Simulation summary

[r²SCAN+rVV10] isolated slab with 6 metal-atom layers built from bulk P21/c HfO2 in the (001) orientation, 2×1 cell, bare, doped with 1 Ca for Hf and 1 O vacancy per 53 Å² cell, dopants in the outermost cation layer (remark: not checked against measurements): energy of solution per Ca ion, rock-salt CaO taken up, monoclinic HfO2 given off = -0.951 eV per Ca, doping-induced change in the vacuum level difference (dopant-side surface minus opposite surface) = -0.91 eV
[HSE06-D3(BJ)//r²SCAN+rVV10 with a CCSD(T) cluster correction] (0001) face of 4H-SiC with one hydrogen atom bonded to every surface silicon atom, etch step (*C)3Si• + XeF2(g) → (*C)3SiF + XeF(g) (the dangling bond taking F from XeF2), 0.98 nm² cell (remark: not checked against measurements; on the hexagonally stacked one of this polytype's two terraces): ΣE(isolated products) − ΣE(isolated reactants) = -4.18 eV, reaction energy from separated reactants to adsorbed products = -4.34 eV, E_des of the gaseous product = 0.16 eV
[G0W0@ωB97X-D3(BJ)//ωB97X-D3(BJ)] gaseous GaH(NH3), name: amminehydridogallium (remark: not checked against measurements): vertical ionization energy from occupied level 2 (counted from the HOMO, degenerate levels as one) = 11.0 eV, vertical ionization energy from occupied level 3 (counted from the HOMO, degenerate levels as one) = 13.8 eV, vertical ionization energy from occupied level 4 (counted from the HOMO, degenerate levels as one) = 17.7 eV, vertical ionization energy from occupied level 5 (counted from the HOMO, degenerate levels as one) = 25.0 eV, vertical ionization energy from occupied level 6 (counted from the HOMO, degenerate levels as one) = 28.8 eV
[LDA on PBEsol geometries] Rh65Ta35 with an amorphous structure, melt-quenched (remark: a learned potential made the glass): DOS(E_F) = 0.68 states/(eV atom)
[PBEsol on HSE06 geometries] α-aluminum oxide, F_O–F_O pair, charge +1, spin 1/2, about C2 symmetry, nucleus: O with 4 Al at 1.80 to 1.99 Å, 1.8 Å from the atom with the most spin, mean of 2 alike, the lower in isotropic coupling's size of 2 such (remark: this charge is never the stable one): ¹⁷O Fermi contact term = -12.5 MHz, A_dip(¹⁷O) (A∥ = A_iso + 2A_dip) = -0.90 MHz, ¹⁷O nuclear quadrupole coupling e²Qq/h = 2.05 MHz, atomic spin population (Voronoi partitioning) = 0.005 electrons
[HSE06] H_i defect near the interface of nitrided SiO2 on the (11-20) face of 4H-SiC, 2.1 Å into the amorphous SiO2 from interface 1, bonded to 1 N at charge +1, bonded to 1 Si at charge -1 (remark: one site in one model; its depth differs with its charge; this method missed its lab check; includes rebonding): configuration coordinate displacement ΔQ for the +1/-1 transition = 7.1 amu^½ Å
[ωB97X-D3(BJ)] product complex of the gas-phase protolysis Ta((CH3)3CN)(N(CH3)2)3 + CH3CH(CH3)OH → Ta(CH3CH(CH3)O)((CH3)3CN)(N(CH3)2)2 + HN(CH3)2, singlet: r(H–N) for the bond made in the reaction = 1.02 angstrom, bond order (Mayer) of the H–N bond formed on going from reactants to products = 0.95
[r²SCAN ΔSCF on r²SCAN+rVV10 geometries] ZrO2(-111) (monoclinic, clean surface), C atom (in C4H9O; bonded to O and 3 C) of reacted tBuOH (split into C4H9O (on Zr) and H (on O)), coverage 0.75 per nm² (remark: not checked against measurements; other products may be lower): core-level C 1s binding-energy shift (relative to C bonded to O and 3 C in gaseous tBuOH) = -0.88 eV, initial-state part of the C 1s shift (relative to C bonded to O and 3 C in gaseous tBuOH) = 0.41 eV, final-state (screening) part of the C 1s shift (relative to C bonded to O and 3 C in gaseous tBuOH) = -1.29 eV
[DD-RSH-CAM] AlGa3P4 in P-43m, No. 215, H_P, an ordered alloy: trap level E_t − E_v (+2/0) = 0.90 eV, trap depth E_c − E_t (+2/0) = 1.48 eV
[PBEsol] clean Ru(0001) surface, band of the umbrella of CH3 bonded to N (mixed with the antisymmetric deformation of CH3 bonded to N; 2 modes per cell) at the reacting site before the step NMe2* → NMe* + CH3* (earlier: NMe2 is adsorbed alone), 1.0 nm² cell (remark: such values missed their lab check in r2SCAN+rVV10): intensity-weighted average harmonic wavenumber = 1386 cm^-1
[LAK on r²SCAN geometries] a-InGaO (In:Ga = 2:1), In atom (neighbours O at 2.06, 2.06, 2.07 and 2.17 Å; nearest metal Ga at 3.15 Å; 2.32 Å from the defect) at an O vacancy (charge +2; the missing O was bonded to 2 In and 1 Ga; nearest metals Ga at 2.0 Å, In at 2.3 Å, In at 2.6 Å, Ga at 2.9 Å and Ga at 3.7 Å) (remark: such values missed their lab check, which had only other elements; a learned potential made the glass): C_Q (e²qQ/h) of ¹¹⁵In = 209 MHz, η (EFG) = 0.32
[r²SCAN] a-InZnO (In:Zn = 1:1), O atom (bonded to 3 In and 2 Zn; 3.52 Å from the defect) at interstitial H (charge +1; as a hydroxyl; nearest metals Zn at 2.5 Å, Zn at 2.5 Å, Zn at 2.5 Å, In at 2.7 Å and In at 2.8 Å) (remark: such values missed their lab check; a learned potential made the glass; includes a lasting rearrangement of the glass): electric quadrupole coupling constant C_Q of the O-17 nucleus = 1.12 MHz, η (EFG) = 0.53
[r²SCAN] amorphous mixed oxide of indium, gallium and zinc in the atomic proportions 1:2:1, Ga atom (with a share of the trapped electrons; neighbours O at 1.88, 1.97 and 2.03 Å; nearest metal Zn at 2.71 Å; 1.57 Å from the defect) at an O vacancy (charge 0; the missing O was bonded to 1 In, 1 Ga and 1 Zn; nearest metals Ga at 1.6 Å, Zn at 1.8 Å, In at 2.5 Å, Zn at 3.2 Å and Ga at 3.3 Å) (remark: not checked against measurements; a learned potential made the glass; with the core hole its sign may differ): Ga 1s binding energy shift in the initial-state approximation, relative to the Ga mean in the pristine film = 0.21 eV, initial-state Ga 1s core-level shift (CLS) from the same atom's binding energy in the pristine structure = 0.07 eV
[HSE06] monoclinic hafnia, Y_Hf–Cu_i pair, charge +1, spin 1/2, about C1 symmetry, nucleus: Hf with 7 O at 2.05 to 2.23 Å and 1 Cu at 2.55 Å, 2.55 Å from the atom with the most spin (remark: hardly checked against measurements for such a metal; the isotropic part lacks core polarization): smallest-magnitude principal value of the ¹⁷⁷Hf hyperfine tensor = -5.20 MHz, ¹⁷⁷Hf HFC principal value A_ii (second largest in magnitude) = -5.56 MHz, principal component of A(¹⁷⁷Hf) with the largest absolute value = -6.28 MHz
[r²SCAN] HfZrO4 (HZO) in Pc, No. 7, Al_Zr–F_O pair, an ordered alloy, in its lowest form at each charge (remark: not checked against measurements): trace of the relaxation volume tensor for q = -2, E_F at the VBM = 2.5 Å3, relaxation volume for q = -2, E_F at the CBM = -1.7 Å3, sensitivity of the defect formation energy to biaxial tensile strain in the (001) plane, charge state -2, electron chemical potential at the VBM = 2 meV/%, slope of defect formation energy vs. tensile strain, uniaxial stress along [100], charge -2, Fermi level at the valence band edge = 17 meV/%
[rev-vdW-DF2] SiO2(101) (α-cristobalite, 4.9 single silanols/nm²), band of the umbrella of CH3 bonded to In (2 modes per cell) at the reacting site after the step Hf-O-H* + InMe3 → Hf-O-InMe2* + CH4 (earlier: HfCl4 binds at O-H and loses Cl as HCl, then H2O replaces the grafted group's Cl with OH, releasing HCl (three times)), 1.6 nm² cell (remark: such values missed their lab check in r2SCAN+rVV10; the product may have lower forms): intensity-weighted average harmonic wavenumber = 1153 cm^-1
[LAK on r²SCAN geometries] InSb (F-43m) with S on 6.25% of the Sb sites (9.0×10²⁰ cm⁻³), periodic array of neutral dopants, at the undoped r2SCAN+rVV10 lattice, no spin-orbit coupling (remark: not checked against measurements): number of free electrons per dopant atom = 1
[RPBE] isolated C adatom on Mo(100) (remark: the same calculation in r2SCAN+rVV10 missed its lab check on barriers; probably depends on the cell's size): adatom migration barrier for hopping in the most favorable direction = 1.720 eV, E_d (hopping, second easiest direction) = 1.735 eV
[r²SCAN ΔSCF on r²SCAN+rVV10 geometries] wurtzite ZnO(10-10) fluorinated to 11.9 F/nm², C atom (in C5HF6O2; bonded to O and 2 C; one of 2 alike) of reacted hexafluoroacetylacetone (enol) (split into C5HF6O2 (on Zn) and H (on O)), coverage 0.75 per nm² (remark: its lab check passed, but had no case like this; the surface is metastable, as it has a lower form; other products may be lower; less sure, as electrons probably drifted into a level that the hole pulls down): BE(C 1s) relative to E_vac of the surface prior to adsorption (single-line experimental calibration) = 293.64 eV
[r²SCAN with half a core hole] reduced-density amorphous InGaZnO4 (ρ = 4.75 g cm⁻³), O atom (neighbours Ga at 1.83 Å (which has 4 O), Zn at 2.00 Å (4 O), In at 2.06 Å (5 O)), defect-free, quenched sample 7, 1 eV broadening, energy scale calibrated to ZnO's measured peak (remark: such values missed their lab check; a learned potential made the glass): oxygen K-edge XAS onset (0.25 Mb cross-section threshold) = 532.14 eV, centre of gravity of the oxygen K-edge X-ray absorption spectrum over 528–548 eV = 538.72 eV, energy of the 1st of 4 peaks in the oxygen K-edge X-ray absorption spectrum = 535.6 eV, energy of the 2nd of 4 peaks in the O K-edge XANES = 537.5 eV, O K-edge absorption peak energy (3rd of 4 peaks) = 544.1 eV, 4th peak energy in O K-XANES (of 4 peaks) = 546.9 eV
[LDA] 16-formula-unit rock-salt MgO supercell with 1 Zr_Mg and 2 Li_Mg, lowest arrangement found, stress-free, space group Cm, pseudocubic axes a ≤ b ≤ c, single domain at 0 K and fixed strain (remark: not checked against measurements; r2SCAN+rVV10 misses the rise in permittivity seen in real (Be,Mg)O films): b-axis relative permittivity between −1 and +1 MV/cm = 12.0, P(1 MV/cm) − P(0) along b = 0.97 μC cm⁻², energy stored per unit volume in a 1 MV/cm field parallel to b = 0.49 J/cm³
[PBEsol on r²SCAN geometries] AlTa2C in P63/mmc, No. 194, Bi diffusing by the vacancy mechanism, on Al's site, paired with a vacancy of Al (remark: the same calculation in r2SCAN missed its lab check; may not be converged with the cell's size; diffusion in real samples may be far faster): activation energy of diffusion with equilibrium vacancies, referenced to bulk Al = 3.20 eV
[RPBE//r²SCAN+rVV10] clean silicon (001) surface with a 2×1 reconstruction, reaction SnH4(g) → SnH3* + H* (dissociative adsorption) at neighbouring atoms of two dimers in one row (bare Ge and bare Ge), 2.36 nm² cell (remark: not checked against measurements): adsorption energy prior to reaction, negative for binding = -0.05 eV
[ωB97M-V/SMD//B3LYP-D4] HF2⁻-mediated Si–O bond scission in the SiGe model cluster Si(GeH3)3-OH in water, 3 further explicit waters, etchant at 1 mol/L, associative path (remark: this method missed its lab check): E_el(reactant complex) − E_el(separated reactants) = -44.3 kJ mol⁻¹, electronic energy of the first transition structure (Si–F formation accompanied by 2 H transfers) measured from the reactants at infinite separation = -8.1 kJ mol⁻¹, electronic energy of the intermediate adduct with respect to the isolated reactants = -24.7 kJ mol⁻¹, relative electronic energy of transition state 2 (Si-O scission and H transfer, separated reactants as zero) = -21.8 kJ mol⁻¹, product complex (PC) electronic energy relative to infinitely separated reactants = -65.5 kJ mol⁻¹
[HSE06] tetragonal (P42/nmc) ZrO2 with Al on 6.25% of the cation sites and H on 3.12% of the anion sites, stress-free, one quasi-random Zr30Al2O62H2 cell (remark: the same calculation in r2SCAN+rVV10 missed its lab check; the tetragonal cell is distorted, and is tetragonal only on average): average low-frequency dielectric constant at constant strain = 35.5, smallest eigenvalue of the static ε_r tensor at zero strain change = 18.2, middle principal static relative permittivity at fixed strain = 29.6, highest principal component of the static clamped-strain permittivity = 58.5
[PBEsol ΔSCF on HSE06 geometries] layer of (001)-oriented m-HfO2 with an amorphous SiO2 underlayer, O atom (bonded to 2 Si at 1.64 Å with an angle of 136°; 4.6 Å from the defect's centre; 4.1 Å into the amorphous SiO2 from the other interface) at an O vacancy (charge 0; 6.2 Å into the amorphous SiO2 from the interface) in a stack (remark: atoms' shifts narrowly missed their lab check; one small model of the interface; includes this model's interface dipole): ΔE_B(O 1s) relative to the average inside defect-free monoclinic HfO2 = 1.72 eV, initial-state O 1s binding-energy shift with respect to the mean peak position inside the monoclinic HfO2 without the defect = 0.21 eV, screening part of the O 1s XPS chemical shift, measured from the mean line position within the monoclinic HfO2 with the defect absent = 1.51 eV
[binary-encounter-Bethe (BEB) theory on G0W0 levels//ωB97X-D3(BJ)] gaseous ScCp, name: (cyclopentadienyl)scandium (remark: not checked against measurements): maximum total electron-impact ionization cross section = 17.3 Å², electron energy at the ionization cross section maximum = 64 eV
[HSE06] β-Ga2O3 in C2/m, Be on Ga's site next to Fe on Ga's site, charge -1, spin 5/2, on the Ga site with 4 O at a mean 1.84 Å and the Ga site with 6 O at a mean 2.00 Å, about C1 symmetry, nucleus: Ga with 6 O at 1.92 to 2.18 Å, 2.94 Å from the atom with the most spin (remark: the isotropic part lacks core polarization): principal value of A(⁶⁹Ga) closest to zero = 4.23 MHz, gallium-69 hyperfine parameter along the principal axis of second-strongest coupling = 4.56 MHz, ⁶⁹Ga principal hyperfine coupling constant (largest in magnitude) = 6.66 MHz
[r²SCAN] amorphous HfO2 with one added Ti atom, Fermi level at mid-gap (remark: not checked against measurements; a learned potential made the glass): q of the most stable charge state = 4 e
[DD-PBE0 on HSE06 geometries] beta-silicon nitride, Hf_Si–Si_N pair, charge -2, spin 1/2, on the N site with 3 Si at a mean 1.74 Å, about C1 symmetry, nucleus: Si with 4 N at 1.70 to 1.75 Å, 5.11 Å from the atom with the most spin: atomic spin population (Voronoi partitioning) = 0.010 electrons
[rev-vdW-DF2 on r²SCAN+rVV10 geometries] amorphous GeSe network, reaction Ge-Ge + HF → Ge-F + H-Ge of one molecule with one Ge-Ge bond, at one 2.55 Å bond picked as typical, with the attacked Ge bonded to 2 Se and 2 Ge, and the leaving Ge to 3 Se and 1 Ge at angles of 105°, 115° and 132° to the bond (remark: barely checked against measurements; a learned potential made the glass; probably about 0.2 eV too low, to judge by coupled cluster on molecules): transition state energy E_TS (referenced to the free gas and pristine glass) = 1.16 eV, transition-state energy above the molecule's lowest state beside the bond = 0.79 eV
[optB88-vdW//rev-vdW-DF2] reaction 6 Al(CH3)3(g) + ZrI4(g) → ZrAl2(s) + 4 Al(CH3)2I(g) + 10 CH3(g) (remark: this method missed its lab check, putting depositions too far uphill): reaction energy from total electronic energies = 17.19 eV, reaction Gibbs energy at 200 °C with all gaseous species at partial pressures of 1 bar = 11.89 eV, reaction Gibbs energy at 300 °C with all gaseous species at partial pressures of 1 bar = 10.95 eV, reaction Gibbs energy at 400 °C with all gaseous species at partial pressures of 1 bar = 10.03 eV